Ag3AuO6 (P1) was studied in r2SCAN, where its orientationally averaged effective hole mass (harmonic average) equals 2.745 m₀.
Within PET-MAD-S 1.6 (machine-learned potential), IrTi4Al5 (P4/mmm) is found to have an arithmetic mean of the Voigt and Reuss shear moduli of 75.17 GPa, a Hill-averaged Young's modulus of 187.6 GPa, an elastic stiffness constant C11 of 237.4 GPa, an elastic stiffness constant C12 of 52.99 GPa, an elastic stiffness constant C13 of 93.72 GPa and an elastic stiffness constant C33 of 165.7 GPa.
Within HSE06, K2CuAuI6 (I4/mmm) (remark: doubtful: the result may have an error that comes from the set-up or the analysis) is found to have an optical reflectivity at a wavelength of 589 nm of 34.17 %.
Within rVV10+SOC, ErSeI (Pmmn) (+0.5% (001) biaxial strain) (remark: not the ground state) is found to have a calculated bandgap of 0.00 eV.